DFT results

DFT (LDA) gives the (1 0 0) AuZr2Ge2 surface (P4/mbm) (10.2 Å slab) a surface energy of 1.89 J/m2.

optB88-vdW gives arsenic replacing phosphorus (As_P) (next to 1 Si) in ZrSiP2 (P1) (on 1 of 14 sublattice sites) a density of states within about 0.4 eV of the Fermi level of 0.091 states/eV per atom.

r2SCAN+rVV10 predicts that a nanosheet of CoCl3 (P-31m) (N = 2 layers) has an ionization potential of 7.13 eV.

DFT-PBEsol predicts that the (11-20) In4P3As surface (P3m1) (6.3 Å slab) has a surface energy of 0.62 J/m2.

r2SCAN+SOC predicts that Rh2Ta (I4_1/amd) has a formation energy of -0.63 eV/atom.

DFT-PBEsol gives TiZr2HfN4 (P4mm) a lowest optical phonon at the zone centre (negative if imaginary) of 120.4 cm⁻¹.

MEAM (force field) gives Co4Mn (I4/m) a volume of 11.2 Å³/atom.

DFT-r2SCAN predicts that a neutral Ru-on-Au antisite in Y3RuAu2 (P4/mmm) (24-atom cell, from the pure elements) (remark: doubtful) has a formation energy of 1.17 eV.

DFT-r2SCAN gives germanium replacing nitrogen (Ge_N) (4-fold site) in TaLaN2O (P2_1/m) (on 1 of 12 sublattice sites) a calculated widest gap near the Fermi level of 0.757 eV and a calculated gap between filled and empty levels of 0.757 eV. In experiments on undoped TaLaN2O (phase not stated), the optical gap is 2.0 eV (powder, diffuse reflectance onset).

DFT (LDA) gives the (110) surface of Zr3Mn2Zn (P4/mmm) (9.0 Å film) a magnetic moment of 0.29 μB/atom.

DFT-PBEsol predicts that AlRhIrMg (F-43m) has a density of states within about 0.2 eV of the Fermi level of 0.272 states/eV per atom, a mean Fermi velocity of 9.076 10⁵ m/s, a shear modulus (Hill average) of 106.0 GPa, a Young's modulus (Hill average) of 268.0 GPa, an elastic constant C11 of 320.2 GPa and an elastic constant C12 of 123.9 GPa.

DFT-PBEsol predicts that tin replacing gallium (Sn_Ga) (site 2 of 3) in Al3Ga4CuLa2 (C222) (on 1 of 12 sublattice sites) has a substitution energy of 0.75 eV.

DFT-HSE06 predicts that a neutral germanium-site vacancy (V_Ge) (site 7 of 9) in Sn5Ge9Si2 (Cm) (pure-element reservoirs, 48-atom supercell) (remark: doubtful: it includes the strain energy of another functional's geometry) has a formation energy of 2.95 eV.

HISS predicts that the (11-20) Al2CuTi surface (R-3m) (4.2 Å slab) (remark: doubtful: it includes the strain energy of another functional's geometry) has a surface energy of 1.40 J/m2.

DFT-PBEsol predicts that a neutral titanium-site vacancy (V_Ti) (6-fold site) in Ga3Ti5 (C2/c) (supercell of 32 atoms, under gallium-rich conditions) (remark: doubtful: it relaxed to a cell whose proportions differ from the given one's by over 8%) has a formation energy of 1.77 eV.

SevenNet-0+D3(BJ) (machine-learned potential) gives TiZrBa2O6 (Fm-3m) a volume of 13.9 Å³/atom.

DFT-HSE06 predicts that the (100) surface of Sr3Ga4 (Immm) (8.6 Å film) (remark: doubtful: it includes the strain energy of another functional's geometry) has a surface energy of 0.79 J/m2.

DFT-r2SCAN gives a neutral Te vacancy (site 1 of 2) in La8SbP3Te4 (R-3m) (32-atom cell, from the pure elements) a formation energy of 4.24 eV.

DFT-HSE06 predicts that InLaSe3 (P21/m) has a volume of 29.9 Å³/atom.

DD-RSH-CAM gives Ti substituting for Cd in zinc-blende CdS (F-43m) (1 in 16) a calculated widest gap near the Fermi level of 1.441 eV and a calculated gap between filled and empty levels of 1.116 eV. Measurements on undoped CdS (β, zincblende, F-43m) find a band gap of 2.5 eV.

DFT-r2SCAN predicts that a neutral zinc-site vacancy (V_Zn) (site 3 of 3) in Zn4La (Cmcm) (supercell of 30 atoms) has a mean outward shift of the defect site's first shell of neighbours of -0.020 Å and a largest shift of a host atom of 0.134 Å.

DFT-HSE06 gives platinum replacing palladium (Pt_Pd) (10-fold site) in Pd2GeSi (P4mm) (on 1 of 16 sublattice sites) a substitution energy of -0.11 eV.

DFT (LDA) predicts that the (0 0 1) Ir2Y5 surface (C2/c) (10.6 Å slab) (remark: doubtful: it includes the strain energy of another functional's geometry) has a surface energy of 1.51 J/m2.

HSEsol predicts that a (311)-cut slab of Li2O (roughly 14 Å in thickness, outermost Li sites occupied by Cu) has a calculated smallest direct gap of 3.493 eV.